Calculated properties

Task: estimate the HSE06 (partly with r2SCAN force constants) + T-matrix and Boltzmann transport result for the Se_{C} defect in 4H-silicon carbide (polytype 4H, site C_h, charge state 0, N_def = 1E20 cm^-3) (remark: the same calculation in r2SCAN missed its lab check; from a small supercell, whose images affect the defect strongly).
Answer: average phonon-defect relaxation rate 1/τ at 2 THz, force-constant change only 0.12 ns⁻¹, average phonon-defect relaxation rate 1/τ at 3 THz, force-constant change only 0.69 ns⁻¹, average phonon-defect relaxation rate 1/τ at 4 THz, force-constant change only 2.5 ns⁻¹, average phonon-defect relaxation rate 1/τ at 6 THz, force-constant change only 23 ns⁻¹, average phonon-defect relaxation rate 1/τ at 8 THz, force-constant change only 120 ns⁻¹ and average phonon-defect relaxation rate 1/τ at 12 THz, force-constant change only 92 ns⁻¹